{"compound": "Nb3Se4", "space_group": "P63/m", "system": "dilute Mg solute", "method": "DFT-r2SCAN", "remark": "it replaces Nb", "dissolution energy at saturation [eV]": 0.98, "misfit volume ΔV [Å³ per solute atom]": 9.0}
{"compound": "3R-niobium(IV) selenide", "space_group": "R3m, No. 160", "system": "Cu as a dilute alloying solute", "method": "r2SCAN+rVV10", "remark": "it replaces Nb", "dissolution energy at saturation [eV]": 1.73, "misfit volume ΔV [Å³ per solute atom]": -2.6, "solute magnetic moment [μB]": -0.3}
{"compound": "AlB2-type yttrium disilicide", "system": "Ga as a dilute alloying solute", "method": "DFT-r2SCAN", "remark": "it replaces Si", "dissolution energy at saturation [eV]": -0.14, "misfit volume ΔV [Å³ per solute atom]": 2.6, "vacancy–solute binding energy at the most strongly binding neighbor site [eV]": -0.01}
{"compound": "Ru2B3", "space_group": "P63/mmc", "system": "dilute Ta solute on Ru's site", "method": "DFT-r2SCAN", "dissolution energy at saturation [eV]": 1.51, "misfit volume ΔV [Å³ per solute atom]": 4.4}
{"compound": "CaMnBi2", "space_group": "P4/nmm, No. 129", "system": "Al as a dilute alloying solute", "method": "r2SCAN+rVV10", "remark": "it replaces Mn", "dissolution energy at saturation [eV]": 0.96, "misfit volume ΔV [Å³ per solute atom]": 2.0}
{"compound": "Zr6Co16Si7", "space_group": "Fm-3m, No. 225", "system": "P as a dilute alloying solute", "method": "DFT-r2SCAN", "remark": "it replaces Si", "dissolution energy at saturation [eV]": 0.41, "misfit volume ΔV [Å³ per solute atom]": -2.3}
{"compound": "ScCo3C", "space_group": "Pm-3m, No. 221", "system": "Mn as a dilute alloying solute", "method": "DFT-r2SCAN", "remark": "it replaces Sc", "dissolution energy at saturation [eV]": 0.73, "misfit volume ΔV [Å³ per solute atom]": -4.2, "solute magnetic moment [μB]": 3.9}
{"compound": "Td-tantalum iridium tetratelluride", "system": "Al as a dilute alloying solute", "method": "r2SCAN+rVV10", "remark": "it replaces Ta", "dissolution energy at saturation [eV]": 0.78, "misfit volume ΔV [Å³ per solute atom]": 6.7}